DFT results

Q: What does r2SCAN+rVV10 give for a thin (010)-oriented layer of SiTi (about 8 Å thick, with Nb for the outermost Ti)?
A: The electron work function is 3.84 eV.

Q: What does PBEsol give for Sr2LaF8 in Immm?
A: The lowest zone-center optical phonon frequency (negative if imaginary) is 57.01 cm^-1.

Q: What does r²SCAN give for Fe3Mn2NiPt6 in C2/m (remark: not the ground state)?
A: The mean Ni–neighbor distance (12 nearest neighbors) is 2.701 angstrom and the mean Mn–neighbor distance (12 nearest neighbors) is 2.735 angstrom.

Q: What does HSE06 give for the (101) surface of V6Ga2C in I4/mmm (17.6 Å film)?
A: The electron work function is 4.25 eV.

Q: What does MACE-MPA-0 (machine-learned potential) give for a neutral vacant Li site (site 2 of 3) in F4HLi5 in R-3m (40-atom cell, from the pure elements)?
A: The defect formation energy is 2.05 eV.

Task: estimate the r²SCAN result for the (11-20) surface of Co5NiCu in R3m (3.7 Å film).
Answer: average nearest-neighbor distance 2.309 angstrom, film thickness measured between the outermost atomic centers 2.421 angstrom and minimum nearest-neighbour distance 2.202 angstrom

Task: estimate the SG4 result for a (11-20) slab of KO2Sc in P6_3/mmc (4.8 Å film).
Answer: ionization potential 3.13 eV

Q: What does r²SCAN give for a (100) slab of C4Ta2WZr in I-4m2 (11.2 Å film)?
A: The surface energy γ is 1.45 J/m^2.

Task: estimate the PBEsol result for Ba2AuS2Cl in C2/m (remark: doubtful: the cells may differ in a second way, such as a distortion that only some of them made, so their differences needn't come from the stated change).
Answer: theoretical density 4.856 g/cm³ and mean Cl–neighbor distance (12 nearest neighbors) 3.484 angstrom

Q: What does HSE06 give for the (100) surface of ZrWCoSi2 in I-4m2 (3.7 Å film)?
A: The net spin moment is 0.20 Bohr magnetons per atom.

Q: What does MACE-MPA-0 (machine-learned potential) give for a neutral vacant Ag site in AgAu4Nb in P4/mmm (24-atom cell, from the pure elements)?
A: The defect formation energy is 0.61 eV.

Task: estimate the vdW-DF2 result for a (100) slab of D022 Ni3Ta in I4/mmm (5.4 Å film).
Answer: electron work function 4.84 eV

Task: estimate the r²SCAN result for a Li dopant on a Nb site in WC-type NNb (1 in 18).
Answer: N(E) within ~0.4 eV of EF 0.216 states/eV per atom

Task: estimate the vdW-DF3-opt1 result for a thin (11-20)-oriented layer of AsAuBi2 (about 10 Å thick (on the ordered crystal's own axes), with Cu for the outermost Au).
Answer: electron work function 4.47 eV

Task: estimate the r2SCAN+D3(BJ) result for a neutral Si-on-Zn antisite defect (site 2 of 3) in Al3La2SiZn4 in P-4m2 (40-atom cell, from the pure elements).
Answer: defect formation energy 0.08 eV

Q: What does PBEsol+SOC give for a (110) slab of Ba2Cd in I4/mmm (17.8 Å film)?
A: The electron work function is 2.57 eV.